First-principles data

DFT-r2SCAN predicts that Ga2MnS2Se2 [P1] has a spacing between the uppermost valence band and the next one of like spin of 0.15 eV.
r²SCAN+U predicts that holmium manganite [Pnma] has a B_0 of 179 GPa.
DFT-r2SCAN predicts that TaBe12 [I4/mmm] has an EFG V_zz (Ta) of -5.68 ×10²¹ V/m², a tantalum electric field gradient (EFG) asymmetry parameter of 0.00, a Ta quadrupolar coupling constant C_Q (absolute value) of 435 MHz and a maximum tantalum nuclear quadrupole resonance (NQR) frequency of 93.2 MHz.
r²SCAN+rVV10 shifted to the HSE06 gap gives CsCu3S2 [P-3m1] an energy at which direct absorption first reaches 1 per micrometre of 2.86 eV, a calculated absorption onset energy minus bandgap of 0.27 eV, an energy at which direct absorption first reaches 10 per micrometre of 2.95 eV, a direct contribution to the absorption coefficient at 589 nm of 0.00 per μm and a limiting efficiency of a 0.5-micrometre-thick solar cell based on the direct absorption spectrum of 5.5 %.
DFT-HSE06 predicts that platinum(IV) sulfide [R-3m] has a calculated direct gap E_g^dir of 2.30 eV, a calculated fundamental gap including spin–orbit effects of 2.11 eV and a calculated minimum direct band gap with spin-orbit coupling of 2.31 eV. In the lab, PtS2 (P-3m1) shows a band gap of 0.95 eV (layer-type structure).
r²SCAN shifted to the HSE06 gap predicts that EuSc3(BO3)4 [C2/c] has a calculated absorption onset energy minus bandgap of 0.00 eV, an energy at which direct absorption first reaches 10 per micrometre of 2.56 eV, a direct contribution to the absorption coefficient at 589 nm of 0.00 per μm and a limiting efficiency of a 0.5-micrometre-thick solar cell based on the direct absorption spectrum of 12.0 %.
DFT-r2SCAN predicts that F6K2Th [Immm] has a m_e* of 7.50 m_0.
DFT-HSE06 predicts that C10H8Br2Cl2CuN2 [P21/c] has a calculated direct gap E_g^dir of 3.43 eV.
DFT-r2SCAN gives Li2HfN2 [P-3m1] a shortest Li–N distance of 2.07 Å and a shortest Hf–N distance of 2.23 Å.
DFT-r2SCAN predicts that LaMgSi [I4/mmm] has a Mg quadrupolar coupling constant C_Q (absolute value) of 1.22 MHz, a maximum magnesium nuclear quadrupole resonance (NQR) frequency of 0.330 MHz, an EFG V_zz (Si) of 1.56 ×10²¹ V/m² and a silicon electric field gradient (EFG) asymmetry parameter of 0.00.
DFT-r2SCAN gives TlBa2PrCu2O7 [P4/mmm] a B_0 of 112 GPa.
DFT-r2SCAN gives Au2PtZn8 [C2/m] a DOS(E_F) of 0.28 per eV per atom.
DFT-r2SCAN gives MoPd3 [I4/mmm] a CIELAB lightness of 84, a CIELAB red-green coordinate a* of 0.00, a b* (CIELAB color) of -7 and a C*_ab of 7.
r²SCAN+rVV10 predicts that Bi2Ge3Te6 [R-3m] has a n(Bi 6s) per atom summed over filled states of 2.0, a Bi 6s-band center vs. VBM (occupied states) of -11.04 eV, a n(Bi 6p) per atom summed over filled states of 2.6, a n(Ge 4s) per atom summed over filled states of 1.9, a Ge 4s-band center vs. VBM (occupied states) of -7.30 eV and a n(Ge 4p) per atom summed over filled states of 2.1.
r²SCAN shifted to the HSE06 gap gives ordered Ga0.875Al0.125P [F-43m] a n(0) of 2.95, an ε_inf of 8.71, a refractive index at 589 nm of 3.22, an energy at which direct absorption first reaches 1 per micrometre of 2.76 eV, a calculated absorption onset energy minus bandgap of 0.49 eV and an energy at which direct absorption first reaches 10 per micrometre of 3.54 eV.
DFT-r2SCAN gives Co2GaNiSc4 [R-3m] an unscreened Drude plasma energy of 3.59 eV, a minimum unscreened plasma energy over polarizations of 3.38 eV, an energy of the lowest plasmon mode of 13.84 eV, a solar-weighted absorptance of an optically thick sample of 48 %, a T_vis of a 10 nm film of 30 % and a hyperbolic spectral bandwidth Δ(ħω) of 0.00 eV.
DFT-r2SCAN gives Ca2ZnGe [P21/m] a Ge quadrupolar coupling constant C_Q (absolute value) of 4.05 MHz and a maximum germanium nuclear quadrupole resonance (NQR) frequency of 0.671 MHz.
r²SCAN+rVV10 shifted to the HSE06 gap gives Cl6GaRbZr [P-31c] an energy at which direct absorption first reaches 1 per micrometre of 3.66 eV, a calculated absorption onset energy minus bandgap of 0.03 eV, an energy at which direct absorption first reaches 10 per micrometre of 3.66 eV, a direct contribution to the absorption coefficient at 589 nm of 0.00 per μm and a limiting efficiency of a 0.5-micrometre-thick solar cell based on the direct absorption spectrum of 0.7 %.
DFT-r2SCAN predicts that CrIr2Ti3 [Cmmm] has a shortest Ti–Cr distance of 2.55 Å and a shortest Ti–Ir distance of 2.65 Å.
DFT-r2SCAN gives CuPdRhS4 [Imma] an atomic volume of 17.2 Å^3/atom.
DFT-r2SCAN predicts that CaCs3F9Zn2 [P-3m1] has a shortest Zn–F distance of 2.06 Å, a shortest Ca–F distance of 2.28 Å and a shortest Cs–F distance of 3.02 Å.
DFT-HSE06 predicts that BaF5Mn [C2/c] has a calculated direct gap E_g^dir of 4.50 eV.
r²SCAN shifted to the HSE06 gap gives F5LiTl4 [I4/m] a n(0) of 2.06, an ε_inf of 4.26, a refractive index at 589 nm of 2.16, a long-wavelength Δn of 0.037, a birefringence at 589 nm of 0.046 and an Abbe number V_d of 15.
DFT-r2SCAN predicts that CuLa4Pt3 [Pm] has a DOS(E_F) of 0.82 per eV per atom.